Simulation summary

O6SbScZn2 (space group R3) by PBEsol+U (remark: doubtful) → hole mass (harmonic mean over directions) 3.056 m_e
N4NbRuV2 (space group P3m1) by r2SCAN meta-GGA → volume 9.5 Å³/atom
Ag3AsS2Te2 (space group C2), in the Ag3SbS2Te2 lattice by DFT (PBEsol) → lowest optical phonon at the zone centre (negative if imaginary) 28.66 cm⁻¹
AsGaIn5P5 (space group P3m1) by MACE-MPA-0 (machine-learned potential) (remark: without LO-TO splitting) → highest zone-center phonon frequency 334 cm-1